{"formula": "Ti3VSb2(PO4)6", "sg": "R3, No. 146", "xc": "r²SCAN+U", "elastic constant (C15) [GPa]": 0.9}
{"formula": "LiLuW2O8 (lithium lutetium tungsten oxide)", "sg": "P2/c, No. 13", "xc": "r²SCAN", "elastic constant (C44) [GPa]": 34.6, "elastic constant (C55) [GPa]": 50.1, "elastic constant (C66) [GPa]": 61.6, "elastic constant (C15) [GPa]": -10.5, "elastic constant (C25) [GPa]": 25.7, "elastic constant (C35) [GPa]": -4.0}